Q: What does r2SCAN give for Sc₄Ru₇Si₆ (Im-3m)?
A: The mean atoms-in-molecules (AIM) charge on Sc is 1.62 e, the mean atoms-in-molecules (AIM) charge on Ru is -0.81 e and the mean atoms-in-molecules (AIM) charge on Si is -0.14 e.

Q: What does r2SCAN give for MgTi4(PO4)6 (R-3)?
A: The mean atoms-in-molecules (AIM) charge on Mg is 1.80 e, the mean atoms-in-molecules (AIM) charge on Ti is 2.46 e, the mean atoms-in-molecules (AIM) charge on P is 3.91 e and the mean atoms-in-molecules (AIM) charge on O is -1.46 e.

Q: What does r2SCAN give for Pd₂Pt₄Sb (P1)?
A: The formation energy from the elements is -0.16 eV atom⁻¹.

Q: What does r2SCAN with spin–orbit coupling give for CsLiCeO₃ (Cmcm)?
A: The valence-band spin splitting is 0.00 meV, the coefficient α of the SOC-induced valence-band spin splitting is 0.00 eV Å, the energy separation of the spin-split conduction bands is 0.00 meV and the conduction-band spin-splitting coefficient α is 0.00 eV Å.

Task: estimate the r2SCAN result for Ni₁₄GaSn (P4/mmm) (remark: metallic, and in good metals electrons carry most of the heat).
Answer: bulk modulus divided by modulus of rigidity 2.28, speed of longitudinal sound waves 5.85 km s⁻¹, transverse elastic wave velocity vt 3.08 km s⁻¹, mean sound velocity vm 3.44 km s⁻¹, characteristic Debye temperature Θ 458 K and minimum lattice thermal conductivity 1.3 W/mK

Q: What does r2SCAN give for BaMg₆Tl₂ (P4/mmm)?
A: The n(Ba 5p) per atom summed over filled states is 6.0, the barium 5p band centre (filled states only, Fermi level at zero) is -13.99 eV, the n(Tl 6s) per atom summed over filled states is 1.7, the thallium 6s band centre (filled states only, Fermi level at zero) is -6.68 eV, the n(Tl 6p) per atom summed over filled states is 3.3 and the thallium 6p band centre (filled states only, Fermi level at zero) is -1.67 eV.

Q: What does r2SCAN give for LaY3Mn4Si4 (P4mm)?
A: The modulus of rigidity is 58.3 GPa, the Young's modulus (Y) is 140 GPa, the transverse contraction ratio is 0.20, the D_calc is 5.09 g cm⁻³, the bulk modulus is 78.7 GPa and the universal anisotropy index A^U is 0.22.

Q: What does r2SCAN+rVV10 give for Ba₅SiBi₂ (Pnma)?
A: The me* is 0.81 m0.

Q: What does r2SCAN+rVV10 shifted to the HSE06 gap give for FrLiMgTe₂ (I-4m2)?
A: The refractive index perpendicular to the c axis at 589 nm is 2.36 and the refractive index along the c axis at 589 nm is 2.35.

Q: What does r2SCAN give for Ca₂CuZn (Amm2)?
A: The formation energy from the elements is -0.18 eV atom⁻¹.

Task: estimate the r2SCAN result for BaLaB₁₂ (Fm-3m).
Answer: modulus of rigidity 144 GPa, Young's modulus (Y) 336 GPa, transverse contraction ratio 0.16, D_calc 4.54 g cm⁻³, bulk modulus 167 GPa and universal anisotropy index A^U 0.57

Task: estimate the r2SCAN result for Y₃RhCu₃ (C2/m).
Answer: mean atoms-in-molecules (AIM) charge on Y 1.57 e, mean atoms-in-molecules (AIM) charge on Rh -1.47 e and mean atoms-in-molecules (AIM) charge on Cu -1.08 e